Simulation summary

With r2SCAN meta-GGA, we obtain for a-(Al2O3)0.561(La2O3)0.308(SiO2)0.131 (remark: a learned potential made the glass) a static dielectric constant of 13.3.

Calculations on a-ZnO–In2O3–SnO2 (76.5 mol% ZnO, 9.3 mol% In2O3, 14.2 mol% SnO2) with r2SCAN meta-GGA (remark: a learned potential made the glass) yield a static dielectric constant of 13.5.

Calculations on a-(In2O3)0.299(ZnO)0.455(WO3)0.247 with r2SCAN meta-GGA (remark: a learned potential made the glass) yield a static dielectric constant of 17.5.

With r2SCAN meta-GGA, we obtain for a-Ge28Sb36Se36 (at.%) (remark: a learned potential made the glass) a static dielectric constant of 27.4.

Calculations on a-Al0.76Lu0.16Zr0.08O0.616N0.616 with r2SCAN meta-GGA (remark: a learned potential made the glass) yield a static dielectric constant of 12.7.

Calculations on a-(SiO2)0.547(ZnO)0.232(CaO)0.168(P2O5)0.053 with r2SCAN meta-GGA (remark: a learned potential made the glass) yield a static dielectric constant of 6.40.

With r2SCAN meta-GGA, we obtain for amorphous Al38Hf33Si29 oxynitride with 18% N (remark: a learned potential made the glass) a static dielectric constant of 11.1.

With r2SCAN meta-GGA, we obtain for a-Hf0.62Zr0.25Si0.13O1.607N0.262 (remark: a learned potential made the glass) a static dielectric constant of 18.7.

Calculations on a-Ge17Si42Se41 (at.%) with r2SCAN meta-GGA (remark: a learned potential made the glass) yield a static dielectric constant of 11.6.

Calculations on a-Ge16Te42Se29S13 (at.%) with r2SCAN meta-GGA (remark: a learned potential made the glass) yield a static dielectric constant of 15.7.

Calculations on amorphous Sn46Zn32In22 oxide with r2SCAN meta-GGA (remark: a learned potential made the glass) yield a static dielectric constant of 16.7.

Calculations on a-(SiO2)0.59(ZrO2)0.34(BaO)0.07 with r2SCAN meta-GGA (remark: a learned potential made the glass) yield a static dielectric constant of 8.73.

Calculations on a-(HfO2)0.51(ZrO2)0.4(SrO)0.09 with r2SCAN meta-GGA (remark: a learned potential made the glass) yield a static dielectric constant of 19.1.

With r2SCAN meta-GGA, we obtain for a-Si0.65Zr0.25Ca0.1O0.872N0.685 (remark: a learned potential made the glass) a static dielectric constant of 12.0.

Calculations on a-La0.75Al0.25O0.644N0.571 with r2SCAN meta-GGA (remark: a learned potential made the glass) yield a static dielectric constant of 26.3.

Calculations on a-(ZrO2)0.742(Ta2O5)0.195(Sc2O3)0.063 with r2SCAN meta-GGA (remark: a learned potential made the glass) yield a static dielectric constant of 21.8.

With r2SCAN meta-GGA, we obtain for amorphous Si52C38H10 at 2.221 g/cm³ (remark: a learned potential made the glass) a static dielectric constant of 11.2.

With r2SCAN meta-GGA, we obtain for a-Ge16Sb34Se50 (at.%) (remark: a learned potential made the glass) a static dielectric constant of 23.7.

With r2SCAN meta-GGA, we obtain for amorphous Al45Hf37Si18 oxide (remark: a learned potential made the glass) a static dielectric constant of 11.3.

Calculations on amorphous Sn57Si29W14 oxide with r2SCAN meta-GGA (remark: a learned potential made the glass) yield a static dielectric constant of 9.58.

With r2SCAN meta-GGA, we obtain for amorphous Ta69Zr31 oxide (remark: a learned potential made the glass) a static dielectric constant of 19.4.

With r2SCAN meta-GGA, we obtain for a-ZnO–In2O3 (81.7 mol% ZnO, 18.3 mol% In2O3) (remark: a learned potential made the glass) a static dielectric constant of 12.9.

Calculations on a-(HfO2)0.87(SiO2)0.13 with r2SCAN meta-GGA (remark: a learned potential made the glass) yield a static dielectric constant of 17.3.

With r2SCAN meta-GGA, we obtain for a-(GeO2)0.77(BaO)0.23 (remark: a learned potential made the glass) a static dielectric constant of 9.50.

With r2SCAN meta-GGA, we obtain for a-(SiO2)0.55(GeO2)0.45 (remark: a learned potential made the glass) a static dielectric constant of 4.43.

With r2SCAN meta-GGA, we obtain for amorphous Si59B21Al15Na5 oxide (remark: a learned potential made the glass) a static dielectric constant of 4.31.

With r2SCAN meta-GGA, we obtain for a-Sn11In7Te6Se76 (at.%) (remark: a learned potential made the glass) a static dielectric constant of 14.4.

Calculations on a-(In2O3)0.429(MgO)0.314(ZnO)0.157(SnO2)0.1 with r2SCAN meta-GGA (remark: a learned potential made the glass) yield a static dielectric constant of 14.4.

Calculations on a-(Ta2O5)0.504(TiO2)0.376(SrO)0.12 with r2SCAN meta-GGA (remark: a learned potential made the glass) yield a static dielectric constant of 19.6.

Calculations on amorphous Ge50Se35Te15 with r2SCAN meta-GGA (remark: a learned potential made the glass) yield a static dielectric constant of 22.7.

With r2SCAN meta-GGA, we obtain for a-Si0.52Al0.48O0.738N0.681 (remark: a learned potential made the glass) a static dielectric constant of 7.91.

Calculations on amorphous In70Zn20Sn10 oxide with r2SCAN meta-GGA (remark: a learned potential made the glass) yield a static dielectric constant of 13.9.